First-principles data

Q: What does r²SCAN+U with HSE06's shift give for amorphous Si71La20B9 oxynitride with 11% N (remark: a learned potential made the glass)?
A: The calculated Tauc gap is 5.613 eV and the index of refraction at 633 nm is 1.675.

Task: estimate the r²SCAN with HSE06's shift result for a-Se₇₆As₁₅In₉.
Answer: calculated Tauc gap 1.442 eV

Task: estimate the r²SCAN with HSE06's shift result for a-Sb₃₆Te₂₆Ge₂₄S₁₄ (remark: a learned potential made the glass; this method failed a lab check: Tauc gap, between like materials).
Answer: calculated Tauc gap 0.536 eV

Q: What does r²SCAN with HSE06's shift give for a-Te₈₉Sb₁₁?
A: The calculated Tauc gap is 0.659 eV.

Q: What does r²SCAN with HSE06's shift give for a-Te₃₁Ge₂₄Sb₂₄Si₂₁ (remark: a learned potential made the glass; this method failed a lab check: Tauc gap, between like materials)?
A: The calculated Tauc gap is 0.549 eV.

Task: estimate the r²SCAN+U with HSE06's shift result for amorphous Si55Mg24La21 oxide (remark: a learned potential made the glass).
Answer: calculated Tauc gap 6.495 eV and index of refraction at 633 nm 1.670

Task: estimate the r²SCAN with HSE06's shift result for a-Te₅₈Sb₂₆Se₁₆ (remark: a learned potential made the glass; this method failed a lab check: Tauc gap, between like materials).
Answer: calculated Tauc gap 0.729 eV

Q: What does r²SCAN with HSE06's shift give for a-Se₆₂Te₃₁Ge₇?
A: The calculated Tauc gap is 1.153 eV and the index of refraction at 1550 nm is 3.065.

Task: estimate the r²SCAN with HSE06's shift result for a-S₆₅Sb₂₁Te₁₄.
Answer: calculated Tauc gap 1.594 eV and index of refraction at 1550 nm 2.640

Task: estimate the r²SCAN with HSE06's shift result for a-Se₅₈Te₃₇Ge₅.
Answer: calculated Tauc gap 1.030 eV

Task: estimate the r²SCAN with HSE06's shift result for a-Sb₄₃Te₃₅Ge₂₂ (remark: a learned potential made the glass; this method failed a lab check: Tauc gap, between like materials).
Answer: calculated Tauc gap 0.288 eV

Task: estimate the r²SCAN with HSE06's shift result for a-Te₈₃As₁₇.
Answer: calculated Tauc gap 0.795 eV and index of refraction at 1550 nm 4.253

Task: estimate the r²SCAN with HSE06's shift result for a-Te₆₆Ge₂₈Se₆ (remark: a learned potential made the glass; this method failed a lab check: Tauc gap, between like materials).
Answer: calculated Tauc gap 0.616 eV

Task: estimate the r²SCAN with HSE06's shift result for a-Se₇₂Ga₂₈.
Answer: calculated Tauc gap 1.653 eV

Task: estimate the r²SCAN+U with HSE06's shift result for a-TiO₂-La₂O₃-Bi₂O₃ (26.4 mol% La₂O₃ and 16.4 mol% Bi₂O₃, balance TiO₂) (remark: a learned potential made the glass).
Answer: calculated Tauc gap 3.972 eV and index of refraction at 633 nm 2.241

Task: estimate the r²SCAN+U with HSE06's shift result for a-SiO₂-Al₂O₃-La₂O₃-B₂O₃ (14.9 mol% Al₂O₃, 11.7 mol% La₂O₃ and 3.2 mol% B₂O₃, balance SiO₂) (remark: a learned potential made the glass).
Answer: calculated Tauc gap 6.575 eV and index of refraction at 633 nm 1.625